DFT results

At the HSE level, Nb₆Pt₇ (R3̄m) shows a density of states within about 0.4 eV of the Fermi level of 0.676 states/eV per atom. At the LAK level, Sr₆TaO₈ (Fm3̄m) shows a density of states within about 0.4 eV of the Fermi level of 0.268 states/eV per atom. According to AM05, Cu₄Ag₂Al₉ (C2/m) (+1.5% strain along [010], no Poisson relaxation) has a density of states within about 0.4 eV of the Fermi level of 0.320 states/eV per atom. According to SCAN, copper germanium sulfide (Cu₂GeS₃) (Cm) (ordered variant in Imm2) has a density of states within about 0.4 eV of the Fermi level of 0.120 states/eV per atom. According to rSCAN, YNi₄Si₆ (I4̄2m) has a density of states within about 0.4 eV of the Fermi level of 0.373 states/eV per atom. At the r²SCAN level, TaNbVWTe₈ (Cm) ((100) plane strained biaxially by +4.5%) shows a density of states within about 0.4 eV of the Fermi level of 0.477 states/eV per atom, a spin polarisation near the Fermi level of 2.30 % and a largest spin moment on one atom of 1.886 μB. According to SCAN, BaSrCa₂Zn₄Ge₄ (C2/m) (fixed BaSrCa₂Zn₄Sn₄ cell) (remark: doubtful) has a density of states within about 0.4 eV of the Fermi level of 0.164 states/eV per atom. According to DFT-LDA, Fe₂NiB (Pnma) (under +1.5% shear between [001] and [100]) has a density of states within about 0.4 eV of the Fermi level of 0.783 states/eV per atom, a spin polarisation near the Fermi level of -27.56 % and a largest spin moment on one atom of 2.062 μB. According to GGA-PBEsol, MgZr₂Pt₄Zn (R3m) (R3m configuration, 25% heteroatomic pairs) has a density of states within about 0.4 eV of the Fermi level of 0.536 states/eV per atom and an energy relative to the R-3m order with 100% unlike pairs of 58.67 meV/atom. At the HSE06+D3(BJ) level, Hf₄Ta₄TeSe₃ (I4mm) shows a density of states within about 0.4 eV of the Fermi level of 0.428 states/eV per atom. At the DFT-LDA level, RuIrNi2Cu8 (I4/mmm) shows a density of states within about 0.4 eV of the Fermi level of 0.854 states/eV per atom. According to r²SCAN+SOC, Zr₃NbMg₂C₂ (P3m1) (P3m1 configuration, 17% heteroatomic pairs) has a density of states within about 0.4 eV of the Fermi level of 0.675 states/eV per atom. According to MS-B86bl, CuGeSiP₃ (Cm) ((100) plane strained biaxially by -2.25%) has a density of states within about 0.4 eV of the Fermi level of 0.160 states/eV per atom. At the r²SCAN+D3(BJ) level, TaRe₃S₅Te₃ (Pm) shows a density of states within about 0.4 eV of the Fermi level of 0.252 states/eV per atom. At the HISS level, Sr2PtAuGa12 (I4/mmm) (+1% biaxial strain in the (100) plane) shows a density of states within about 0.4 eV of the Fermi level of 0.221 states/eV per atom, an energy relative to the unstrained cell of 1.562 meV/atom and a mean in-plane stress, positive in tension of 1.222 GPa. At the r²SCAN+SOC level, ordered Zr₀.₅Ti₀.₅C (P3̄m1) shows a density of states within about 0.4 eV of the Fermi level of 0.147 states/eV per atom. At the r²SCAN level, C₁₂H₈N₂Te₄ (P1̄) (at p = 0.5 GPa) shows a density of states within about 0.4 eV of the Fermi level of 0.084 states/eV per atom. According to vdW-DF-cx, TaSe₅ (Cmcm) (at p = 3 GPa) has a density of states within about 0.4 eV of the Fermi level of 0.359 states/eV per atom. According to DFT-LDA, FePtPd₃Ir₃ (Pmm2) (parallel spins) has a density of states within about 0.4 eV of the Fermi level of 1.195 states/eV per atom, a spin polarisation near the Fermi level of 0.53 % and a largest spin moment on one atom of 2.494 μB. At the GGA-PBEsol level, Ru₃Pd₃Al₅Sn (Cmm2) ((001) plane strained biaxially by +0.5%) shows a density of states within about 0.4 eV of the Fermi level of 0.251 states/eV per atom, an energy relative to the unstrained cell of 0.696 meV/atom and a mean in-plane stress, positive in tension of 1.623 GPa. According to HSE, In₃Al₂GaN₅As (Cm) has a density of states within about 0.4 eV of the Fermi level of 0.051 states/eV per atom. At the rev-vdW-DF2 level, Al3B3N5As (Cm) shows a density of states within about 0.4 eV of the Fermi level of 0.091 states/eV per atom. According to HSE, L12 UPb₃ has a density of states within about 0.4 eV of the Fermi level of 0.809 states/eV per atom and a largest spin moment on one atom of 2.716 μB. In the lab, it shows an ordered moment of 1.7 μB (AuCu3 type, for U, neutron diffraction or Mössbauer). At the r²SCAN level, ordered Zr₀.₈₇₅Ti₀.₁₂₅Si (Cm) shows a density of states within about 0.4 eV of the Fermi level of 0.299 states/eV per atom.